Calculations on the TiRuO₄ (001) surface in P2₁/c (t_film = 9.7 Å) with PBEsol yield a density of states within about 0.2 eV of the Fermi level of 0.389 states/eV per atom.
Calculations on full-Heusler HfNi₂Sn in Fm3̄m with r²SCAN+rVV10 yield a density of states within about 0.2 eV of the Fermi level of 0.490 states/eV per atom and a mean Fermi velocity of 4.208 10⁵ m/s.
With r²SCAN+SOC, we obtain for LuAgSn in P6₃mc a density of states within about 0.2 eV of the Fermi level of 0.138 states/eV per atom.
With r²SCAN+rVV10, we obtain for the Pd₂In (001) surface in Pnma (t_film = 12.4 Å) a density of states within about 0.2 eV of the Fermi level of 0.342 states/eV per atom.
Calculations on the (100) surface of Sc3Pd2 in P4/mbm (7.3 Å film) with r²SCAN yield a density of states within about 0.2 eV of the Fermi level of 1.126 states/eV per atom.
With r²SCAN, we obtain for the MgTaRh₂ (110) surface in P4/mmm (t_film = 6.4 Å) a density of states within about 0.2 eV of the Fermi level of 0.766 states/eV per atom.
Calculations on the Ag₈Ge (100) surface in I4/mmm (t_film = 12.9 Å) with PBEsol yield a density of states within about 0.2 eV of the Fermi level of 0.278 states/eV per atom.
With r²SCAN, we obtain for a two-dimensional structure of Nb₂Mo₃Se₁₀ in Cm (thickness of 2 layers) a density of states within about 0.2 eV of the Fermi level of 0.216 states/eV per atom.
Calculations on the ZrTaC (110) surface in C2/m (t_film = 9.1 Å) with SG4 yield a density of states within about 0.2 eV of the Fermi level of 0.742 states/eV per atom.
With PBEsol, we obtain for a (10-10) film of Zr6VGa2 (about 13 Å thick (on the ordered crystal's own axes)) a density of states within about 0.2 eV of the Fermi level of 1.095 states/eV per atom.
With PBEsol, we obtain for a film with its surfaces parallel to the (112̄0) planes of LaYCu₂Si₂ (about 8 Å thick, orientation given in the ordered crystal's axes, with gold in place of the outermost copper) a density of states within about 0.2 eV of the Fermi level of 0.542 states/eV per atom.
With N12, we obtain for the PdSn (101̄0) surface in P6₃/mmc (t_film = 14.1 Å) a density of states within about 0.2 eV of the Fermi level of 0.555 states/eV per atom.
With HISS, we obtain for the (100) surface of BaPt2GeBi in P21/m (19.1 Å film) a density of states within about 0.2 eV of the Fermi level of 0.360 states/eV per atom.
Calculations on Sc₅Pt₄Ga in P4/mmm with SG4 yield a density of states within about 0.2 eV of the Fermi level of 0.622 states/eV per atom.
Calculations on the CaYPd₄Al₂ (112̄0) surface in P6̄m2 (t_film = 10.8 Å) with PBEsol yield a density of states within about 0.2 eV of the Fermi level of 0.536 states/eV per atom.
Calculations on the Ca₃Ag₂Zn (101) surface in P4/mmm (t_film = 10.3 Å) with HSE06 yield a density of states within about 0.2 eV of the Fermi level of 0.560 states/eV per atom.
Calculations on the LaGa₂Ge₂ (112̄0) surface in P3̄m1 (t_film = 6.6 Å) with PBEsol yield a density of states within about 0.2 eV of the Fermi level of 0.308 states/eV per atom.
With HSE06, we obtain for the TiIrGe (112̄0) surface in P6̄m2 (t_film = 4.2 Å) a density of states within about 0.2 eV of the Fermi level of 0.693 states/eV per atom.
Calculations on the V₅MoFe₄ (110) surface in P4/mmm (t_film = 4.1 Å) with PBEsol yield a density of states within about 0.2 eV of the Fermi level of 1.149 states/eV per atom, a spin polarisation near the Fermi level of -3.33 % and a largest spin moment on one atom of 0.551 μB.
With PBEsol, we obtain for the (010) surface of SrRhBi in P21/m (11.3 Å film) a density of states within about 0.2 eV of the Fermi level of 0.652 states/eV per atom.
With PBEsol, we obtain for a film with its surfaces parallel to the (110) planes of Co₂Pt (parent-cubic {100} orientation, thickness of about 7 Å, with replacement of the outermost cobalt by nickel) a density of states within about 0.2 eV of the Fermi level of 1.342 states/eV per atom, a spin polarisation near the Fermi level of -59.11 % and a largest spin moment on one atom of 1.861 μB.
With PBEsol+D3(BJ), we obtain for the HgBi₂ (101̄1) surface in P3̄m1 (t_film = 9.4 Å) a density of states within about 0.2 eV of the Fermi level of 0.353 states/eV per atom.
With N12, we obtain for Y₂RhSi₂ in P4/mbm a density of states within about 0.2 eV of the Fermi level of 0.517 states/eV per atom.
Calculations on the (001) surface of Sc4O5 in I4/m (8.6 Å film) with LDA yield a density of states within about 0.2 eV of the Fermi level of 0.281 states/eV per atom.
Calculations on FeCoSn₄ in I422 with r²SCAN yield a density of states within about 0.2 eV of the Fermi level of 0.502 states/eV per atom, a spin polarisation near the Fermi level of -15.71 % and a largest spin moment on one atom of 2.519 μB.
Calculations on the Mg₂LaPd₂ (100) surface in I4/mmm (t_film = 6.2 Å) with optB88-vdW (remark: doubtful) yield a density of states within about 0.2 eV of the Fermi level of 0.367 states/eV per atom.
With r²SCAN, we obtain for the Ag₄Cu₃ (100) surface in C2/m (t_film = 9.4 Å) a density of states within about 0.2 eV of the Fermi level of 0.293 states/eV per atom.
Calculations on ordered Zr₀.₅Ti₀.₅As in R3m with HSE06 yield a density of states within about 0.2 eV of the Fermi level of 0.174 states/eV per atom and a mean Fermi velocity of 2.939 10⁵ m/s.
With r²SCAN, we obtain for the LaYPdCu (110) surface in F4̄3m (t_film = 10.0 Å) (remark: doubtful) a density of states within about 0.2 eV of the Fermi level of 0.701 states/eV per atom.
Calculations on SnHgS₂ in P1̄ with HSEsol yield a density of states within about 0.2 eV of the Fermi level of 0.265 states/eV per atom.
Calculations on the (100) surface of NbGeAs in P4/nmm (10.7 Å film) with r²SCAN yield a density of states within about 0.2 eV of the Fermi level of 0.508 states/eV per atom.
Calculations on the Hf₄CuZn₃ (110) surface in P4/mmm (t_film = 9.1 Å) with BEEF-vdW yield a density of states within about 0.2 eV of the Fermi level of 1.045 states/eV per atom.